a rocksalt indium mononitride(001) slab (Fm3̄m, No. 225) (14.0 Å thick) was studied in DFT-LDA (remark: doubtful), where its electron work function equals 4.58 eV.
Within DFT (PBEsol), a two-dimensional crystal of Ta₃CrSe₈ is found to have an electron work function of 4.87 eV.
A sheet of HfTaSe4 (P2/m) (3 layers) was studied in PBE+D3(BJ), where its electron work function equals 4.82 eV.
Within r2SCAN meta-GGA, a two-dimensional crystal of 3R-Nb₂CS₂ (1-layer slab) (remark: doubtful) is found to have an electron work function of 5.73 eV.
a PtFe(101̄0) slab (R3̄m, No. 166) (6.3 Å thick) was studied in DFT (PBEsol), where its electron work function equals 5.04 eV.
When W2C (phase not stated) is measured, the work function is 4.58 eV (Richardson value, A = 190 A/cm2K2, thermionic emission). an orthorhombic tungsten hemicarbide(010) slab (9.1 Å thick) was studied in r2SCAN meta-GGA, where its electron work function equals 4.41 eV.
Within DFT-LDA, the (010) surface of NbMoAs2 (P21/m) (5.2 Å film) is found to have an electron work function of 4.71 eV.
a TaNbW₂Si₈(010) slab (Cmm2, No. 35) (8.0 Å thick) was studied in DFT (PBE), where its electron work function equals 4.39 eV.
a CoPdNi(112̄0) slab (P3m1, No. 156) (5.2 Å thick) was studied in r2SCAN meta-GGA, where its electron work function equals 4.45 eV.
When TiC (Fm-3m) is measured, the work function is 3.35 eV (effective Richardson value, thermionic emission). Within DFT (PBEsol), the (101̄0) facet of TiC (titanium(IV) carbide) (P6₃/mmc, No. 194) (12.4 Å thick) is found to have an electron work function of 3.76 eV.
a TiNbO₄(100) slab (Cmmm, No. 65) (13.2 Å thick) was studied in DFT (PBEsol), where its electron work function equals 4.80 eV.
When Cu (Fm-3m) is measured, the work function is 4.8 eV (photoelectric). Within DFT (PBEsol), a hcp copper(0001) slab (10.3 Å thick) is found to have an electron work function of 4.96 eV.